Formula	System	Theory	Remark	Result
atomic Ti adsorbed on Si/Ti-terminated C54-TiSi2(131) (axes a < b < c)	-	rev-vdW-DF2	-	closest Ti(ads)–Si(surf) contact 2.36 angstrom; nearest-neighbour distance from adsorbate Ti to surface Ti 2.76 angstrom
TiBr4 adsorbed on bare NiSi(010), in the setting Pnma, whose b is the shortest axis	coverage 0.89 per nm², intact	vdW-DF2	the thin slab distorts; the surface is metastable, as it has a lower form; at best metastable, as a reacted form is lower in r2SCAN+rVV10	shortest bond length between an Ti atom of the adsorbate and an Si atom of the surface 2.61 angstrom
TiCl₂ adsorbate on the Si termination of TiSi(210) (axis convention b < c < a)	-	rev-vdW-DF2	-	closest Ti(ads)–Si(surf) contact 2.42 angstrom; nearest-neighbour distance from adsorbate Ti to surface Ti 2.86 angstrom; closest Cl(ads)–Ti(surf) contact 2.53 angstrom; longest Ti-Cl bond length in the adsorbate 2.32 angstrom